Calculated properties

Calculations on an H atom (neighbours Ga at 1.90 Å (which has 4 O), In at 1.97 Å (5 O); nearest O at 2.48 and 2.61 Å) at an O vacancy holding one H (charge +1; as H on metal; the missing O was bonded to 1 In and 2 Ga; nearest metals Ga at 1.9 Å, Ga at 2.1 Å, In at 2.3 Å, Zn at 2.8 Å and Zn at 3.1 Å) in InGaZnO4 (amorphous) with LAK on r2SCAN geometries (remark: such values missed their lab check, which had only other elements; a learned potential made the glass; includes a lasting rearrangement of the glass) yield a ²H QCC (C_Q) of 0.046 MHz and an asymmetry parameter η of the electric field gradient tensor of 0.23.